Calculated properties

ZnI2O6 (P2_1, no. 4); r²SCAN+D4; density 5.30 g/cc; energy relative to competing phases -88 meV atom⁻¹; vs expt.: ZnI2O6 (phase not stated): density = 5.063 g/cm³ (278 K)